Computed values

LAK + Landauer transport run on Si at the Σ3 (112)[1-10] symmetric tilt grain boundary (coherent twin) in bcc Mo, substituting for Mo, 8.22 solute atoms per nm² (remark: the same calculation in r2SCAN missed its lab check on pure metals' clean boundaries; may not be converged) finished: specific resistance added to the clean boundary's = 0.702 fΩ m², specific resistance = 1.38 fΩ m², mean electron reflection probability = 61.4 %, Landauer conductance per area = 0.4453 ×10¹⁵ S/m²
r²SCAN + Landauer transport run on Si_Sc substitution at the Σ5 (210)[001] STGB in Cu3Au-type Al3Sc, 2.68 solute atoms per nm² (remark: this method missed its lab check on pure metals' clean boundaries; may not be converged) finished: specific resistance added to the clean boundary's = 0.42 fΩ m², specific resistance = 1.95 fΩ m², mean electron reflection probability = 53.0 %, Landauer conductance per area = 0.2711 ×10¹⁵ S/m²
r²SCAN + Landauer transport run on Cl at an asymmetric GB (misorientation angle 70°, planes (10 -6 -4 1)/(8 -6 -2 -9)) in Ru (hcp), lowest arrangement found, 1.99 solute atoms per nm² (remark: this method missed its lab check on pure metals' clean boundaries; the solute changed the boundary's structure) finished: specific resistance added to the clean boundary's = 0.146 fΩ m², specific resistance = 0.906 fΩ m², mean electron reflection probability (incident from the (10 -6 -4 1) grain) = 56.2 %, mean electron reflection probability (incident from the (8 -6 -2 -9) grain) = 61.5 %, Landauer conductance per area = 0.6496 ×10¹⁵ S/m²
PBEsol + Landauer transport run on symmetric Σ5 [001] tilt grain boundary on the (210) plane of CsCl-type RuAl containing S in place of Ru, 2.51 solute atoms per nm² (remark: the same calculation in r2SCAN missed its lab check on pure metals' clean boundaries; may not be converged) finished: specific resistance added to the clean boundary's = 0.14 fΩ m², specific resistance = 1.84 fΩ m², mean electron reflection probability = 71.1 %, Landauer conductance per area = 0.3870 ×10¹⁵ S/m²
r²SCAN + Landauer transport run on Cl substituting for Si at the Σ3 (112)[1-10] symmetric tilt grain boundary in fluorite CoSi2, 0.96 solute atoms per nm² (remark: this method missed its lab check on pure metals' clean boundaries; may not be converged) finished: specific resistance added to the clean boundary's = -0.39 fΩ m², specific resistance = 1.32 fΩ m², mean electron reflection probability = 51.6 %, Landauer conductance per area = 0.3925 ×10¹⁵ S/m²
LAK + Landauer transport run on interstitial O at the Σ9 (221)[1-10] symmetric tilt grain boundary in CsCl-type NiAl, 1.35 solute atoms per nm² (remark: the same calculation in r2SCAN missed its lab check on pure metals' clean boundaries; a lower structure may exist; may not be converged) finished: specific resistance added to the clean boundary's = 0.050 fΩ m², specific resistance = 1.23 fΩ m², mean electron reflection probability = 56.6 %, Landauer conductance per area = 0.4597 ×10¹⁵ S/m²
PBEsol + Landauer transport run on Ti at the Σ5 (310)[001] symmetric tilt grain boundary in fcc Rh, substituting for Rh, 4.38 solute atoms per nm² (remark: the same calculation in r2SCAN missed its lab check on pure metals' clean boundaries; may not be converged) finished: specific resistance added to the clean boundary's = 0.136 fΩ m², specific resistance = 0.679 fΩ m², mean electron reflection probability = 61.5 %, Landauer conductance per area = 0.9050 ×10¹⁵ S/m²
PBEsol + Landauer transport run on C at the Σ9 (114)[1-10] symmetric tilt grain boundary in fcc Cu, interstitial, 3.69 solute atoms per nm² (remark: the same calculation in r2SCAN missed its lab check on pure metals' clean boundaries; a lower structure may exist; the solute changed the boundary's structure; may not be converged) finished: specific resistance added to the clean boundary's = 0.282 fΩ m², specific resistance = 0.399 fΩ m², mean electron reflection probability = 31.2 %, Landauer conductance per area = 0.7810 ×10¹⁵ S/m²
r²SCAN + Landauer transport run on Ti replacing Si at a (110) twin boundary in NiSi (MnP-type), 2.94 solute atoms per nm² (remark: this method missed its lab check on pure metals' clean boundaries; may not be converged) finished: specific resistance added to the clean boundary's = 0.55 fΩ m², specific resistance = 1.72 fΩ m², mean electron reflection probability = 51.0 %, Landauer conductance per area = 0.2964 ×10¹⁵ S/m²
PBEsol+SOC + Landauer transport run on Al at the symmetric Σ9 (221)[1-10] tilt GB in Ir (fcc), substituting for Ir, 4.51 solute atoms per nm² (remark: the same calculation in r2SCAN missed its lab check on pure metals' clean boundaries; may not be converged) finished: specific resistance added to the clean boundary's = 0.301 fΩ m², specific resistance = 0.973 fΩ m², mean electron reflection probability = 64.6 %, Landauer conductance per area = 0.6638 ×10¹⁵ S/m²
r²SCAN + Landauer transport run on P substituting for Al at the (211) twin boundary in θ-CuAl2, 2.71 solute atoms per nm² (remark: this method missed its lab check on pure metals' clean boundaries; may include another fault beside the boundary; may not be converged) finished: specific resistance added to the clean boundary's = 0.25 fΩ m², specific resistance = 1.16 fΩ m², mean electron reflection probability = 52.5 %, Landauer conductance per area = 0.4515 ×10¹⁵ S/m²